DFT results

Hf4CoAg (space group P4/mmm) by r²SCAN (remark: doubtful) → min. optical phonon freq. at Γ (imag. as negative) 56.96 1/cm
tetragonal scandium palladium sulfide ScPd5S (space group P4/mmm, no. 123), neutral Sc vacancy (V_Sc), 28-atom supercell by PBEsol → DOS within ~0.4 eV of E_F 0.414 states/eV per atom
cubic strontium iron nickel oxide Sr2FeNiO6 (space group Fm-3m, no. 225), neutral Ni vacancy (V_Ni), 40-atom supercell by HSEsol → total spin magnetic moment of the cell 17.33 μ_B, largest single-site spin moment (m_max) 3.277 μ_B
trigonal RhTeBr (space group P3m1, no. 156), two-dimensional structure, 2-layer stack by HSE06+D3(BJ) → calculated energy band gap 1.49 eV
tetragonal tantalum niobium carbide Ta4NbC4 (space group I4/m, no. 87) by HSE06 → DOS within ~0.4 eV of E_F 0.275 states/eV per atom
trigonal intermetallic YSc3Zn8 (space group P3m1, no. 156), neutral Zn-on-Sc antisite defect (Zn_Sc) (next to 3 Sc, 1 Y and 12 Zn), 36-atom supercell by r²SCAN → DOS within ~0.4 eV of E_F 0.632 states/eV per atom
tetragonal tantalum niobium silicide TaNb2Si2 (space group P4/mbm, no. 127) by r²SCAN → DOS within ~0.4 eV of E_F 0.510 states/eV per atom
orthorhombic MnMg11B4N12 (space group Amm2, no. 38), dopants far apart by r²SCAN (remark: doubtful: the cell, or its vacuum, may be too small for this result) → pairwise interaction energy ΔE_int (positive = repulsive) 0.052 eV
tetragonal intermetallic Ta2Nb5 (space group I4/mmm, no. 139) by GAM → DOS within ~0.4 eV of E_F 1.401 states/eV per atom
orthorhombic Ge5Si2C (space group Cmm2, no. 35) by HSE03 (remark: doubtful) → DOS within ~0.4 eV of E_F 0.044 states/eV per atom
intermetallic Sc4Co2Au, film, in (0001) orientation,, thickness ≈ 14 Å, indices referred to the ordered cell, Zr substituted for the outermost Sc by MS1 → DOS within ~0.2 eV of E_F 0.527 states/eV per atom
MgCd5S2Te4 (space group P3m1), P substituting for Te (site 3 of 4), 1 in 12 by r²SCAN+D3(BJ)-ATM (remark: doubtful) → total spin magnetic moment of the cell 0.267 μ_B, largest single-site spin moment (m_max) 0.052 μ_B
hexagonal intermetallic BaPtZn (space group P63/mmc, no. 194), (11-20) surface plane, 8.8 Å thick layer by r²SCAN → DOS within ~0.2 eV of E_F 0.394 states/eV per atom
monoclinic magnesium cadmium zinc telluride MgCdZn3Te5 (space group Cm, no. 8), (010) surface plane, 6.6 Å thick layer by PBEsol → ionization energy 5.30 eV
cubic intermetallic BaPt4In (space group F-43m, no. 216), neutral In-on-Ba antisite defect (In_Ba), 24-atom supercell by HSE06 → DOS within ~0.4 eV of E_F 0.315 states/eV per atom
Sr5CaZn6 (space group Cmmm) by PET-MAD-S 1.6 (machine-learned potential) → heat of formation -0.19 eV per atom
tetragonal strontium copper arsenide SrCu2As2 (space group P4/nmm, no. 129), (100) surface plane, 4.2 Å thick layer by optPBE-vdW → vacuum work function 3.96 eV
tetragonal intermetallic ScPt6Zn (space group P4/mmm, no. 123) by HSE06 → DOS within ~0.4 eV of E_F 0.551 states/eV per atom
Cu3AsSe4 (space group I-42m), Ge substituting for Cu (site 2 of 2), 1 in 12 by r²SCAN → energy of substitution 0.90 eV
monoclinic beryllium thallium chloride BeTlCl3 (space group C2/m, no. 12), (001) surface plane, 10.5 Å thick layer by LDA → E_vac − E_CBM 3.03 eV
Heusler Co2FeGe (space group Fm-3m, no. 225) by TM → DOS within ~0.4 eV of E_F 0.827 states/eV per atom, largest single-site spin moment (m_max) 2.939 μ_B
cubic gold indium antimonide AuInSb (space group F-43m, no. 216), (110) surface plane, 9.4 Å thick layer by r²SCAN → mean nearest-neighbour (NN) spacing 2.819 Å, vertical distance between the film's topmost and bottommost nuclei 7.773 Å, shortest interatomic contact 2.740 Å
V3Co (space group Pm-3n), Li substituting for Co, 1 in 8 by r²SCAN+rVV10 → DOS within ~0.4 eV of E_F 0.972 states/eV per atom
AgAsO3 (space group C2/m), (110) surface, 12.2 Å film by HISS (remark: doubtful: it includes the strain energy of another functional's geometry) → surface formation energy 0.57 J/m2
monoclinic Al3In2P2As3 (space group C2, no. 5), (100) surface plane, 18.2 Å thick layer by vdW-DF → ionization energy 4.58 eV
monoclinic cadmium mercury telluride Cd3Hg2Te5 (space group Cm, no. 8), neutral Te vacancy (V_Te) (next to 3 Cd and 1 Hg), 30-atom simulation cell, with respect to the elemental phases by r²SCAN → ΔE_f 1.93 eV
monoclinic AlPS4 (space group C2/m, no. 12), two-dimensional structure, number of layers: 1 by rVV10 → reciprocal of the direction-averaged inverse hole effective mass 1.212 mₑ
orthorhombic intermetallic Ti2Ru (space group Fmmm, no. 69) by MACE-MPA-0 (machine-learned potential) → average volume per atom 15.2 Å^3/atom
orthorhombic tungsten palladium silicide WPdSi (space group Pnma, no. 62) by SCAN+rVV10 (remark: doubtful: it relaxed to a cell whose proportions differ from the given one's by over 8%) → DOS within ~0.4 eV of E_F 0.444 states/eV per atom
tetragonal calcium platinum phosphide Ca2Pt5P2 (space group P4/mmm, no. 123) by r²SCAN → lattice parameter a 4.135 Å, c-axis length 8.732 Å
monoclinic beryllium zinc sulfide BeZnS2 (space group Cm, no. 8) by LDA (remark: doubtful) → electron effective mass 0.40 mₑ
tetragonal intermetallic NbRhCoGa (space group I-4m2, no. 119), Sn-for-Ga substitution (Sn_Ga), 20% Sn doping by PBEsol → DOS within ~0.4 eV of E_F 0.630 states/eV per atom